Simulation summary

With SevenNet-0 (machine-learned potential), we obtain for Zn<sub>2</sub>GaBiO<sub>6</sub> (space group R3, no. 146) a shear modulus (Hill average) of 48.50 GPa, a Young's modulus (Hill average) of 131.4 GPa, an elastic constant C11 of 244.4 GPa, an elastic constant C12 of 135.5 GPa, an elastic constant C13 of 101.6 GPa and an elastic constant C33 of 203.4 GPa. With PBEsol on HSE06 bands + spin-orbit coupling, we obtain for LiSr2AgSb2 (space group P-6m2) an electron mobility at 300 K (mean over directions) of 108.7 cm²/(V s), an electron mobility at 300 K (in the basal plane) of 142.2 cm²/(V s), an electron mobility at 300 K (along c) of 41.51 cm²/(V s), a hole mobility at 300 K (mean over directions) of 522.1 cm²/(V s), a hole mobility at 300 K (in the basal plane) of 704.4 cm²/(V s) and a hole mobility at 300 K (along c) of 157.5 cm²/(V s). With r²SCAN, we obtain for Si<sub>2</sub>CGe (space group P-4m2, no. 115) (remark: doubtful: the gap is so narrow that the bands may be crossed or inverted) a theoretical band gap of 0.10 eV. With r²SCAN, we obtain for WNi6Zn (space group P4/mmm) (-1% biaxial strain in the (001) plane) a lowest optical phonon at the zone centre (negative if imaginary) of 135.2 cm⁻¹. With r²SCAN, we obtain for Mg4SSeTe2 (space group R3m) a theoretical band gap of 2.21 eV. Calculations on Ca2Mg2SeS3 (space group Amm2) with LDA yield a hole mass (harmonic mean over directions) of 0.781 m_e and a highest zone-centre vibration of the computed cell of 350.4 cm⁻¹. With r²SCAN, we obtain for CsRbGa<sub>2</sub>S<sub>4</sub> (space group C2, no. 5) a hole mass (harmonic mean over directions) of 1.986 m_e and a highest zone-centre vibration of the computed cell of 390.4 cm⁻¹. Calculations on orthorhombic copper germanium selenide (+1% (001) biaxial strain, out-of-plane dimension fixed) with BEEF-vdW yield a density of states within about 0.2 eV of the Fermi level of 0.194 states/eV per atom, an energy relative to the unstrained cell of 1.528 meV/atom and a mean in-plane stress, positive in tension of 1.132 GPa.